Computed values

Si0.5Ge0.5(100)-(2×1), with one H on each dimer atom, C atom (in C4H12HfO4; bonded to 3 H and O; C-O 1.46 Å) of reacted Hf(OMe)4 (inserted into a surface Ge-Si bond), coverage 0.82 per nm² by r2SCAN ΔSCF on r2SCAN+rVV10 geometries (remark: not checked against measurements; one random arrangement of the alloy; other products may be lower) -> initial-state part of the C 1s shift (relative to C bonded to 3 H and O in gaseous Hf(OMe)4) 1.26 eV